Calculated properties

crystal; case; functional; remark; electron kinetic energy at the ionisation cross-section peak (E_peak) [eV]
gaseous SF4; name: sulfur tetrafluoride; binary-encounter-Bethe (BEB) theory on G0W0 levels//ωB97X-D3(BJ); not checked against measurements; 114
gaseous Zn(iPr)2; name: diisopropylzinc; binary-encounter-Bethe (BEB) theory on G0W0 levels//ωB97X-D3(BJ); not checked against measurements; 75
gaseous [MgF2]2; name: magnesium difluoride dimer; binary-encounter-Bethe (BEB) theory on G0W0 levels//ωB97X-D3(BJ); not checked against measurements; 104
gaseous SnH(NH2)2; name: diamidohydridotin; binary-encounter-Bethe (BEB) theory on G0W0 levels//ωB97X-D3(BJ); not checked against measurements; 66
gaseous SrF; name: strontium monofluoride; binary-encounter-Bethe (BEB) theory on G0W0 levels//ωB97X-D3(BJ); not checked against measurements; 44
gaseous Si(OEt)4; name: tetraethoxysilane (TEOS); binary-encounter-Bethe (BEB) theory on G0W0 levels//ωB97X-D3(BJ); not checked against measurements; 80
gaseous AlHFCl; name: chlorofluorohydridoaluminium; binary-encounter-Bethe (BEB) theory on G0W0 levels//ωB97X-D3(BJ); not checked against measurements; 76
gaseous SiH2(nBu); name: butyldihydridosilicon; binary-encounter-Bethe (BEB) theory on G0W0 levels//ωB97X-D3(BJ); not checked against measurements; 67
gaseous AsMe2(OSiMe3); name: dimethyl(trimethylsiloxy)arsine; binary-encounter-Bethe (BEB) theory on Hartree-Fock orbitals with an ωB97M-V threshold; not checked against measurements; 73
gaseous SnMe(NMe2); name: (dimethylamido)(methyl)tin; binary-encounter-Bethe (BEB) theory on G0W0 levels//ωB97X-D3(BJ); not checked against measurements; 65
gaseous GeMe3(O2CH); name: (formato)trimethylgermane; binary-encounter-Bethe (BEB) theory on G0W0 levels//ωB97X-D3(BJ); not checked against measurements; 77
gaseous C2H; name: ethynyl radical; binary-encounter-Bethe (BEB) theory on G0W0 levels//ωB97X-D3(BJ); not checked against measurements; 73
gaseous PH2(OSiMe3); name: (trimethylsiloxy)phosphine; binary-encounter-Bethe (BEB) theory on G0W0 levels//ωB97X-D3(BJ); not checked against measurements; 71
gaseous thiophene; -; binary-encounter-Bethe (BEB) theory on G0W0 levels//ωB97X-D3(BJ); not checked against measurements; 69
gaseous AlH(OEt); name: ethoxohydridoaluminium; binary-encounter-Bethe (BEB) theory on G0W0 levels//ωB97X-D3(BJ); not checked against measurements; 70
gaseous GeCl3(NEt2); name: trichloro(diethylamino)germane; binary-encounter-Bethe (BEB) theory on G0W0 levels//ωB97X-D3(BJ); not checked against measurements; 71
gaseous S(OH)(OtBu); name: (tert-butoxo)(hydroxo)sulfur; binary-encounter-Bethe (BEB) theory on G0W0 levels//ωB97X-D3(BJ); not checked against measurements; 77